First-principles data

According to LDA, ScSbTe₃ [Cm] (1 GPa) has a computed band gap of 0.25 eV.

At the PBEsol level, CsBaI₃ [Pnma] (in the unit cell of CsPbI₃) shows a computed band gap of 3.03 eV.

At the LDA level, MoHfP₂ [P3̄m1] (+1.2% [112̄0] uniaxial strain) shows a computed band gap of 0.00 eV.

At the r2SCAN level, cubic BaTiO3 [Pm-3m] (-1.5% uniaxial strain along [111]) shows a computed band gap of 2.08 eV. Experimentally, unstrained BaTiO3 (Pm-3m) has a band gap of 3.41 eV (thermal gap from high-temperature equilibrium conductivity (above 600 C), conductivity minimum vs PO2).

According to PBE+D3(BJ), CaF2 [Fm-3m] (+1% uniaxial strain along [001], other dimensions held) has a computed band gap of 7.17 eV. As measured, unstrained CaF2 (Fm-3m) has a band gap of 12.1 eV.

According to PBE, TiWO₅ [I4mm] has a computed band gap of 0.73 eV.

According to r²SCAN+rVV10, RuCoNi₂Si₈ [P2/m] (-4.5% (001) biaxial strain) has a computed band gap of 0.00 eV.

According to GFN1-xTB (tight binding), NbWS₄ [P6̄m2] ((0001) biaxial strain, ε∥ = +1.6%, ε⊥ = 0) has a computed band gap of 0.00 eV.

According to PBE0, AgBiPCl [Pmn2₁] (-1.5% [100] uniaxial strain) has a computed band gap of 1.46 eV.

At the B3LYP level, In₃As₂Sb [P3m1] (remark: doubtful: the run may have ended in a false, metastable or unconverged electronic or spin state) shows a computed band gap of 0.41 eV.

According to optB88-vdW, W4S3Se5 [P3m1] (-2% biaxial strain in the (0001) plane) has a computed band gap of 0.82 eV.

According to HSE06@PBE, SnSi7 [Pm] has a computed band gap of 0.70 eV.

At the HSE06 level, ScGaAs₂O₈ [P4̄] shows a computed band gap of 5.77 eV.

According to r2SCAN, Mg4Bi2Se [P4/mmm] has a computed band gap of 0.00 eV.

According to LDA, WMoSe₂Te₂ [P3m1] (+0.75% [112̄0] uniaxial strain) has a computed band gap of 0.50 eV.

According to HSE06@PBE, InGa₂AlS₆ [R3] has a computed band gap of 2.02 eV.

According to HSE06@PBE, Li2TaNbO6 [R-3] (+2% biaxial strain in the (0001) plane) has a computed band gap of 4.65 eV.

At the PBE level, HfNbAlC [P3̄m1] (P3̄m1 site ordering, fraction of unlike pairs = 17%) shows a computed band gap of 0.00 eV.

At the PBE+D3 level, InSeBr [Pnma] shows a computed band gap of 1.10 eV.

At the HSE06@PBE level, SrAl2HfO6 [R32] shows a computed band gap of 5.49 eV.

According to LDA, InGa2AlSb4 [Pmm2] (at 4 GPa) has a computed band gap of 0.42 eV.

At the r2SCAN level, Cu2CdSnO4 [P-3m1] (+0.8% biaxial strain in the (11-20) plane) shows a computed band gap of 0.00 eV.

According to r2SCAN, K₂NaCl₃ [P3̄m1] (P3m1 site ordering, fraction of unlike pairs = 17%) has a computed band gap of 5.53 eV.

At the HSE06@PBE level, CaZn₃O₄ [Amm2] shows a computed band gap of 2.88 eV.